DFT results

- niobium selenide (Nb₅Se₂) (I4/mmm): r2SCAN+D4 elongation of the equilibrium shape 1, flatness of the equilibrium shape 7.13, share of the equilibrium shape on its main form of face 79 %, mean surface energy of the equilibrium shape 0.49 J/m², formation energy of a 5 nm particle -0.398 eV per atom, sphericity of the equilibrium shape 0.53
- hafnium boride (Hf₃B₄) (Immm): DFT (r2SCAN) elongation of the equilibrium shape 1.03, flatness of the equilibrium shape 1.29, share of the equilibrium shape on its main form of face 44.8 %, mean surface energy of the equilibrium shape 2.67 J/m², formation energy of a 5 nm particle -0.655 eV per atom, sphericity of the equilibrium shape 0.92
- Sc5PTe4 (R-3m): r2SCAN+rVV10 elongation of the equilibrium shape 1.03, flatness of the equilibrium shape 1, mean surface energy of the equilibrium shape 0.65 J/m², formation energy of a 5 nm particle -1.260 eV per atom, sphericity of the equilibrium shape 0.82
- ScTi2PtN (I4/mcm): DFT (r2SCAN) elongation of the equilibrium shape 1, flatness of the equilibrium shape 1.01, share of the equilibrium shape on its main form of face 28 %, mean surface energy of the equilibrium shape 2.24 J/m², formation energy of a 5 nm particle -1.185 eV per atom, sphericity of the equilibrium shape 0.95
- Hg₄Te₂SeS (I4̄2m): r2SCAN+rVV10 elongation of the equilibrium shape 1, flatness of the equilibrium shape 1.19, share of the equilibrium shape on its main form of face 56 %, mean surface energy of the equilibrium shape 0.26 J/m², formation energy of a 5 nm particle -0.101 eV per atom, sphericity of the equilibrium shape 0.92
- PrNiSi2 (Cmcm): DFT (r2SCAN) elongation of the equilibrium shape 1.09, flatness of the equilibrium shape 1.019, share of the equilibrium shape on its main form of face 31 %, mean surface energy of the equilibrium shape 1.44 J/m², formation energy of a 5 nm particle -0.638 eV per atom, sphericity of the equilibrium shape 0.97
- LiYGe (P-62m): r2SCAN+rVV10 elongation of the equilibrium shape 1, flatness of the equilibrium shape 1.03, share of the equilibrium shape on its main form of face 40 %, mean surface energy of the equilibrium shape 1.358 J/m², formation energy of a 5 nm particle -0.613 eV per atom, sphericity of the equilibrium shape 0.97
- intermetallic HgPb₇ (Fm3̄m): r2SCAN+rVV10 elongation of the equilibrium shape 1, flatness of the equilibrium shape 1, mean surface energy of the equilibrium shape 0.499 J/m², formation energy of a 5 nm particle 0.122 eV per atom, sphericity of the equilibrium shape 0.97